Simulation summary

Calculations on CeLa2O4S (No. 166) with GGA-PBEsol yield a thermal pressure coefficient at 300 K (PBEsol) of 3.90 MPa/K.
With GGA-PBEsol, we obtain for B2Ga2O7Sr (No. 63) a thermal pressure coefficient at 300 K (PBEsol) of 1.98 MPa/K.